Computed values

## gas-phase abstraction Cu(P(CH3)3)(acac) + H → Cu(P(CH2)(CH3)2)(acac) + H2, acac: acetylacetonate
ωB97X-D3(BJ) results
Hirshfeld charge of Cu in the first product: 0.46 e
distance between the two newly bonded H atoms in the second product: 0.76 Å
Mayer bond order (MBO) of the H–H bond formed in the second product: 1.00

## the gas-phase abstraction Cu(P(CH3)3)Cp + O → Cu(P(CH2)(CH3)2)Cp + OH
ωB97X-D3(BJ) results
Hirshfeld charge of Cu in the first product: 0.28 e
newly formed O–H bond distance in product 2: 0.98 Å
Mayer bond order of the second product's new oxygen–hydrogen bond: 0.99
Hirshfeld partial charge q(O) in the second product: -0.17 e